LaScTiRuO6 (R3); DFT (LDA) (remark: doubtful: it includes the strain energy of another functional's geometry); mixing energy relative to LaScTi2O6 and LaScRu2O6 in the R3 structure: -108.3 meV per atom